Q: What does HSE06 hybrid DFT give for Cu10Pd4CoFe (C2/m, no. 12) (cell parameters taken from FeCoPd4Ni10)?
A: The magnetic moment is 0.34 μB/atom.

Q: What does DFT (PBEsol) give for In2CuCo3 (P3m1, no. 156)?
A: The magnetic moment is 0.73 μB/atom.

Q: What does mBEEF give for CuSiO3 (Pmma, no. 51) (biaxially strained by -2.4% in the (001) plane, cell otherwise fixed) (remark: not the ground state)?
A: The magnetic moment is 0.20 μB/atom.

Task: estimate the r2SCAN meta-GGA result for Al3AgCo3 (I4mm, no. 107).
Answer: magnetic moment 0.64 μB/atom